Calculated properties

## InGaTeSe (P3m1)
r2SCAN+rVV10 and r2SCAN results
maximum thickness-shear-mode (TSM) coupling coefficient k²: 2.9 %
largest effective e<sub>31</sub> of a substrate-clamped film: 0.50 C/m²
max. energy harvesting FoM: 2.3 GPa